First-principles data

According to SCAN, HfZrSeO5 [Pm] (-1.5% uniaxial strain along [010]) has a theoretical smallest direct gap of 1.168 eV. According to HSE06, ordered MgTe0.375Se0.625 [Cm] has a mean electron mass of 0.22 electron masses. At the PBEsol level, Al4SiC4 [P63mc] (-3% biaxial strain in the (0001) plane) shows a mean electron mass of 0.33 electron masses. According to WC, rock-salt indium(III) antimonide [Fm-3m] has a theoretical band gap of 0.0 eV. In the lab, InSb (sphalerite, F-43m) shows a band gap of 0.17 eV (300 K, direct). At the HSE12 level, Co2NiPt2 [R3m] (cell parameters taken from Co2NiAl2) shows a density of states within about 0.2 eV of the Fermi level of 0.351 states/eV per atom, a spin polarisation near the Fermi level of -37.53 % and a largest spin moment on one atom of 2.384 μB. According to r²SCAN, Mg2CrTaN4 [P2/m] has a volume of 10 Å³ per atom. At the LDA level, tantalum phosphide [I41md] ([001] axis strained uniaxially by -2%) shows an energy relative to the unstrained cell of 4.603 meV/atom and a uniaxial stress, positive in tension of -4.556 GPa. At the optB88-vdW level, C10H6Cl6N2O2 [P-1] shows a theoretical band gap of 2.6 eV.